Computed values

r2SCAN+rVV10 predicts that hexafluoroacetylacetone (enol) adsorbed on chlorinated rutile TiO2(110), with 2.6 terminal Cl and 2.6 bridging Cl per nm² (molecularly adsorbed at 0.87 per nm²) has a length of the shortest adsorbate-to-surface F-Ti bond of 2.39 Å, a length of the shortest adsorbate-to-surface O-Ti bond of 2.17 Å, a shortest O-H···Cl hydrogen bond length, from adsorbate H to acceptor Cl of 2.06 Å, a largest change in C-F bond length on adsorption of 0.042 Å, a maximum adsorption-induced C–C bond length change of -0.023 Å and a largest change in C-O bond length on adsorption of -0.021 Å.
r2SCAN+rVV10 predicts that F2 on the TiN(111) surface passivated by a complete layer of NH where the next N layer would be (coverage 1.08 per nm², reacted: split into 2 × F (on Ti), 1 F-F bond opened) (remark: an idealized termination) has a length of the shortest adsorbate-to-surface F-Ti bond of 1.83 Å and a length of the shortest N-H···F H-bond, measured from the surface H atom to the acceptor of 2.20 Å.
RPBE predicts that F2 on bare C54-phase TiSi2(001) (coverage 0.64 per nm², reacted: split into 2 × F (on Ti), 1 F-F bond opened) (remark: the thin slab distorts; the surface is metastable, as it has a lower form) has a length of the shortest adsorbate-to-surface F-Ti bond of 1.82 Å.
r2SCAN+rVV10 predicts that hexafluorobutadiene adsorbed on bare Ti(0001) (molecularly adsorbed at 0.84 per nm²) (remark: the slab's magnetism is unchecked; the slab's magnetism is probably much exaggerated; at best metastable, as a reacted form is lower in r2SCAN+rVV10) has a length of the shortest adsorbate-to-surface F-Ti bond of 2.45 Å and a largest change in C-F bond length on adsorption of 0.025 Å.
r2SCAN+rVV10 predicts that HF adsorbed on bare TiC(100) (coverage 0.82 per nm², intact) (remark: at best metastable, as a reacted form is lower in r2SCAN+rVV10) has a length of the shortest adsorbate-to-surface F-Ti bond of 2.33 Å and a largest change in F-H bond length on adsorption of 0.069 Å.